Computed values

crystal  symmetry  theory  conduction-band effective mass [m₀]
MgAl2ZrO6  P4/mmm  PW91  0.69
Cs3RbLi2In2Br12  R3m  rev-vdW-DF2  0.51